Computed values

Formula; Space group; System; Functional; Remark; Surface formation energy [J/m^2]
CaYZn4; Imm2, no. 44; (0 3 1) surface plane; r²SCAN; -; 1.1
TaZn2Ga; I4/mmm, no. 139; (0 0 1) surface plane; r²SCAN; -; 1.6
MoTeSe; P6_3mc, no. 186; (11-28) surface plane; r2SCAN+rVV10; -; 0.9
Er2Pt9Ga3; C2/c, no. 15; (0 1 1) surface plane; r²SCAN; -; 1.7
Ba8Sr7Pb(O2)16; P1; (001) surface; r²SCAN; -; 0.5
CdSn3O7; P-1, no. 2; (0 1 1) surface plane; r²SCAN; -; 1.1
Ba2Zn2As2O; P-4m2; (102) surface; r2SCAN+rVV10; may be polar; 0.7
Ba23HgSb8(BO3)8; P3m1; (11-20) surface; r²SCAN; -; 0.8
TcO(PO4); P4/n, no. 85; (0 0 1) surface plane; r²SCAN; -; 0.1
Ta3AlN; Cmcm, no. 63; (0 2 3) surface plane; r²SCAN; -; 2.5
TaReO6; Pc, no. 7; (2 1 -1) surface plane; r²SCAN; may be polar; 0.6
Cs16Rb8La8H4OF42; P1; (001) surface; r²SCAN; -; 0.3